formula; space group; method; energy of formation [eV/atom]
SrGa2Al2; Imm2; PET-MAD-S 1.6 (machine-learned potential); -0.39